Computed values

Y4Pd15In (P4/mmm)
functional: DFT (r2SCAN)
In 5p electron count per atom (filled states): 1.8
indium 5p band centre (filled states only, Fermi level at zero): -3.66 eV

AgBi2GeTe4 (P2/m)
functional: r²SCAN+rVV10
4d-projected local density of states at the Fermi level per eV per silver atom: 0.016
6s-projected local density of states at the Fermi level per eV per bismuth atom: 0.008
6p-projected local density of states at the Fermi level per eV per bismuth atom: 0.99
4s-projected local density of states at the Fermi level per eV per germanium atom: 0.023
4p-projected local density of states at the Fermi level per eV per germanium atom: 1.04
5s-projected local density of states at the Fermi level per eV per tellurium atom: 0.061

KHPO3F (P2_1)
functional: r²SCAN + spin-orbit coupling
spin-orbit-induced spin splitting in the valence band: 0.00 meV
SOC-induced conduction-band spin splitting: 0.00 meV

Ba2IrIn6 (P-3m1)
functional: DFT (r2SCAN)
abs(C_Q) for In: 295 MHz
highest In NQR frequency: 49.1 MHz

NbPd2Cu (I4/mmm)
functional: DFT (r2SCAN)
ω_p: 3.25 eV
√⟨v_F²⟩: 3.43 ×10⁵ m/s
ρλ: 18.1 ×10⁻¹⁶ Ω m²
ω_p,min: 2.68 eV
largest principal plasma frequency: 3.49 eV
ρλ product along the best axis: 16.6 ×10⁻¹⁶ Ω m²

TiCu2Au2 (C2/m)
functional: DFT (r2SCAN)
3d-projected local density of states at the Fermi level per eV per titanium atom: 1.44
3d-projected local density of states at the Fermi level per eV per copper atom: 0.092
5d-projected local density of states at the Fermi level per eV per gold atom: 0.090

Ir2PdZn9 (P4/mmm)
functional: DFT (r2SCAN)
unscreened Drude plasma frequency ħω_p: 5.80 eV
unscreened plasma energy (minimum over polarisation directions): 4.86 eV
energy of the lowest plasmon mode: 14.91 eV
plasmonic quality factor −ε_1/ε_2 at 633 nm: 1.3
solar absorptance α_s (opaque): 29 %
visible light transmittance of a 10 nm film: 44 %

C32H28Co3N6O10 (P-1)
functional: r²SCAN+rVV10
E_hull: 164 meV per atom
cohesive energy (E_coh): 5.18 eV atom⁻¹
crystallographic density D_x: 1.80 g/cc

PtSiS (Pca2_1)
functional: r²SCAN shifted to the HSE06 gap
static index of refraction (electronic only): 3.59
high-frequency relative permittivity: 12.9
refractive index at 589 nm: 4.23
static electronic birefringence: 0.031
birefringence Δn at 589 nm: 0.051
threshold energy for direct absorption of 1 per micrometer: 2.29 eV

La2Ag3ZnIn4 (P-4m2)
functional: DFT (r2SCAN)
resistivity × MFP, worst axis: 20.2 ×10⁻¹⁶ Ω m²

Mn3GeS7 (P1)
functional: r²SCAN+rVV10
magnetic moment per atom: 0.00 μB per atom

SrThV2O8 (I-4m2)
functional: DFT (r2SCAN)
theoretical direct band gap: 3.45 eV
theoretical band-gap energy (incl. SOC): 3.46 eV

Y3Co2In3 (Amm2)
functional: DFT (r2SCAN)
d_NN(Co–In): 2.77 Å
d_NN(Y–Co): 2.89 Å

CaLaFeTaO6 (Pc)
functional: r²SCAN+U
elastic constant C46: 3.4 GPa

Rb2Ni2PdS4 (Fmmm)
functional: DFT (r2SCAN)
CBM effective mass: 1.30 mₑ

LaRu2Ga5 (Immm), 99Ru Mössbauer parameters
functional: DFT (r2SCAN)
Ru isomer shift relative to Ru metal: -0.32 mm/s
signed quadrupole coupling constant (QCC) of Ru: -0.40 mm/s
EFG tensor eigenvalue V_zz for Ru: -5.18 ×10²¹ V/m²
EFG asymmetry parameter η at the Ru site: 0.11

Y2NiIrAl4 (Amm2)
functional: DFT (r2SCAN)
lightness (L*): 77
CIELAB a*: 1
CIELAB b*: 2
CIELAB chroma C*: 2

LaRuPd2Al4 (R-3m)
functional: DFT (r2SCAN)
average QTAIM charge of La: 1.35 e
average QTAIM charge of Ru: -2.59 e
average QTAIM charge of Pd: -2.21 e
average QTAIM charge of Al: 1.42 e

Cs4AgAuSb2 (C2/m)
functional: hybrid DFT (HSE06)
theoretical direct band gap: 1.76 eV
theoretical band-gap energy (incl. SOC): 1.63 eV
theoretical direct gap E_g,dir with spin-orbit coupling included: 1.72 eV

TaNiIrAl (F-43m)
functional: DFT (r2SCAN)
imaginary part of the interband dielectric function at 0.5 eV: 35
imaginary part of the interband dielectric function at 0.75 eV: 7.9
imaginary part of the interband dielectric function at 1 eV: 12
imaginary part of the interband dielectric function at 1.25 eV: 16
imaginary part of the interband dielectric function at 1.5 eV: 18
imaginary part of the interband dielectric function at 2 eV: 27

C14H22 (P2_1/c)
functional: r²SCAN+rVV10
CBM effective mass: 6.80 mₑ

C10H9Br4N3Pt (P2_1/m)
functional: hybrid DFT (HSE06)
theoretical direct band gap: 1.93 eV
theoretical band-gap energy (incl. SOC): 1.97 eV
theoretical direct gap E_g,dir with spin-orbit coupling included: 1.97 eV

CsAgThS3 (Cmcm)
functional: r²SCAN+rVV10
n-type DOS effective mass: 1.7 mₑ
effective density of states in the conduction band at 300 K: 5.3e+19 per cm³
energy difference between the first and second conduction bands: 0.00 eV
hole effective mass: 1.5 mₑ
hole DOS effective mass: 2.6 mₑ
effective density of states in the valence band at 300 K: 1e+20 per cm³

BaSrMgAl (F-43m)
functional: DFT (r2SCAN)
theoretical energy gap: 0.00 eV